Computed values

Q: What does r2SCAN+rVV10 give for an F atom (bonded to Mo, and to Al of the surface; F-Mo 2.09 Å, F-surface Al 1.85 Å; one of 2 alike) of intact adsorbed MoF6 on clean RuAl(110) surface (areal coverage of 1.00 per square nanometer) (remark: partly dissociated, with a bond stretched by over 18%; at best metastable, as a reacted form is lower)?
A: The height z (z = 0 at the top heavy atom of the adsorbate-free surface) is 1.9 Å.

Task: estimate the r2SCAN+rVV10 result for a Cl atom (bonded to Ta; Cl-Ta 2.27 Å) of intact adsorbed TaCl5 on pristine NiSi(010) in the Pnma setting with b as the smallest lattice parameter (areal coverage of 0.89 per square nanometer) (remark: the thin slab distorts; the surface is metastable, as it has a lower form; at best metastable, as a reacted form is lower).
Answer: height z (z = 0 at the top heavy atom of the adsorbate-free surface) 3.1 Å

Task: estimate the r2SCAN+rVV10 result for a Cl atom (in Cl5Si2; bonded to Si; Cl-Si 2.12 Å; one of 3 alike) of reacted Si2Cl6 (split into Cl5Si2 (on Cu) and Cl (on Cu)) on clean Cu(111) surface (areal coverage of 1.14 per square nanometer) (remark: other products may be lower).
Answer: height z (z = 0 at the top heavy atom of the adsorbate-free surface) 3.0 Å

Task: estimate the r2SCAN+rVV10 result for a Cl atom (in CH3Cl2HfO; bonded to Hf; Cl-Hf 2.34 Å) of the adsorbed product of the step O-HfCl3* + MeOH → O-HfCl2(OMe)* + HCl (earlier: HfCl4 binds at O-H and loses Cl as HCl) on silanol-terminated SiO$_{2}$ (α-cristobalite, (101) face) with 4.9 single ≡Si–OH sites per nm² (areal coverage of 0.61 per square nanometer) (remark: the product may have lower forms).
Answer: height z (z = 0 at the top heavy atom of the adsorbate-free surface) 2.8 Å

Task: estimate the r2SCAN+rVV10 result for an F atom (in C4F6, which has no bond to the surface; bonded to C; F-C 1.35 Å; one of 4 alike) of reacted octafluorocyclobutane (split into C4F6 (with no bond to the surface) and 2 × F (on Si)) on adsorbate-free Si(100) with buckled Si-Si dimers in a p(2×2) arrangement (areal coverage of 0.85 per square nanometer) (remark: other products may be lower).
Answer: height z (z = 0 at the top heavy atom of the adsorbate-free surface) 4.5 Å

Q: What does r2SCAN+rVV10 give for a Cl atom (bonded to Ge; Cl-Ge 2.19 Å; one of 2 alike) of intact adsorbed GeCl4 on β-Si$_{3}$N$_{4}$(0001) surface with 6.0 NH$_{2}$ and 6.0 NH groups per nm² (areal coverage of 0.67 per square nanometer) (remark: a bond of the surface opens)?
A: The height z (z = 0 at the top heavy atom of the adsorbate-free surface) is 2.8 Å.

Q: What does r2SCAN+rVV10 give for a Cl atom (in Cl3Mo; bonded to Mo, and to Ru of the surface; Cl-Mo 2.36 Å, Cl-surface Ru 2.57 Å) of the adsorbed product of the step MoCl4* → MoCl3* + Cl* (earlier: MoCl5 dissociates at its bond to Cl) on clean Ru(0001) surface (areal coverage of 0.99 per square nanometer) (remark: the product may have lower forms)?
A: The height z (z = 0 at the top heavy atom of the adsorbate-free surface) is 2.6 Å.

Q: What does r2SCAN+rVV10 give for a Mo atom (bonded to 2 O and 2 Cl, and to 2 O of the surface) of intact adsorbed MoO2Cl2 on am-HfO$_{2}$ with a surface OH concentration of 6.7 per nm² (areal coverage of 0.84 per square nanometer) (remark: one small patch, and a learned potential made the glass)?
A: The height z (z = 0 at the top heavy atom of the adsorbate-free surface) is 0.0 Å.

Q: What does r2SCAN+rVV10 give for a Cl atom (bonded to Al of the surface; Cl-surface Al 2.13 Å) of the adsorbed product of the step HfCl3* → HfCl2* + Cl* (earlier: HfCl4 dissociates at its bond to Cl) on bare α-Al2O3(0001) (coverage 0.73 per nm²) (remark: the product may have lower forms)?
A: The height z (z = 0 at the top heavy atom of the adsorbate-free surface) is 2.6 Å.

Task: estimate the r2SCAN+rVV10 result for a Xe atom (no bond to the surface) of reacted XeF2 (split into Xe (with no bond to the surface) and 2 × F (on Ti)) on TiN(111), with a full layer of O in the places of the next N, and H on one O in three (coverage 1.08 per nm²) (remark: an idealized termination; other products may be lower).
Answer: height z (z = 0 at the top heavy atom of the adsorbate-free surface) 3.3 Å

Task: estimate the r2SCAN+rVV10 result for an O atom (in C5MoO5; bonded to C, and to Mo of the surface; O-C 1.18 Å, O-surface Mo 2.46 Å) of reacted Mo(CO)6 (split into C5MoO5 (on Mo and O) and CO (on Mo)) on (110) surface of molybdenum with a 2×1 superstructure of oxygen in threefold hollows at half-monolayer coverage (areal coverage of 0.89 per square nanometer) (remark: other products may be lower).
Answer: height z (z = 0 at the top heavy atom of the adsorbate-free surface) 1.3 Å

Q: What does r2SCAN+rVV10 give for an N atom (in C8H24N4Ta; bonded to 2 C and Ta; N-C 1.44 to 1.46 Å, N-Ta 2.04 Å) of reacted Ta(NMe2)5 (split into C8H24N4Ta (on Rh) and C2H6N (on Rh)) on clean Rh(111) surface (areal coverage of 1.01 per square nanometer) (remark: other products may be lower)?
A: The height z (z = 0 at the top heavy atom of the adsorbate-free surface) is 3.2 Å.

Q: What does r2SCAN+rVV10 give for a Cl atom (bonded to Ta; Cl-Ta 2.26 Å; one of 2 alike) of intact adsorbed TaCl5 on bare amorphous InGaZnO$_{4}$ substrate (areal coverage of 0.86 per square nanometer) (remark: one small patch, and a learned potential made the glass; partly dissociated, with a bond stretched by over 18%; a bond of the surface opens)?
A: The height z (z = 0 at the top heavy atom of the adsorbate-free surface) is 2.5 Å.

Task: estimate the r2SCAN+rVV10 result for a Cl atom (bonded to Ti; Cl-Ti 2.24 Å) of intact adsorbed TiCl4 on uncovered (111) face of CoSi$_{2}$ with a terminal silicon–cobalt–silicon trilayer (areal coverage of 0.91 per square nanometer) (remark: at best metastable, as a reacted form is lower).
Answer: height z (z = 0 at the top heavy atom of the adsorbate-free surface) 2.8 Å

Q: What does r2SCAN+rVV10 give for a Cl atom (in C3H7Cl2Si; bonded to Si, and to Zr of the surface; Cl-Si 2.20 Å, Cl-surface Zr 2.74 Å) of reacted Si(nPr)Cl3 (split into C3H7Cl2Si (on O and Zr) and Cl (on Zr)) on ($\bar{1}$11)-oriented monoclinic ZrO$_{2}$ after surface hydroxylation (4.5 × 10¹⁴ OH/cm² in bridging sites) (areal coverage of 0.75 per square nanometer) (remark: other products may be lower)?
A: The height z (z = 0 at the top heavy atom of the adsorbate-free surface) is 1.4 Å.

Task: estimate the r2SCAN+rVV10 result for an F atom (bonded to Mo; F-Mo 1.86 Å) of intact adsorbed MoF6 on clean Ir(111) surface (areal coverage of 0.98 per square nanometer) (remark: partly dissociated, with a bond stretched by over 18%).
Answer: height z (z = 0 at the top heavy atom of the adsorbate-free surface) 4.1 Å